DFT (r2SCAN) run on Rb2SrZn2Se4 (C2/m) finished: heat of formation = -1.39 eV/atom